Calculated properties

1. Ba2LaRuO6 (space group P-1): DFT-r2SCAN magnetic moment 0.30 μB/atom